Calculated properties

According to MS2, cubic Ba2IrO6Sr [Fm-3m] has a magnetic moment of 0.30 μ_B/atom.
According to mBEEF, tetragonal Ge4Ir8Li3Mg [I4/mmm] has an average DOS within approximately ±0.4 eV of the Fermi level of 0.228 states/eV per atom.